Computed values

Within PBEsol, PtNi3Ge2Si2 (space group Pm) (+2% uniaxial strain along [001]) is found to have a mean density of states in a window of roughly ±0.2 eV centred on EF of 0.324 states/eV per atom, an E_strain of 2.038 meV/atom and a uniaxial stress (tension positive) of 2.550 GPa.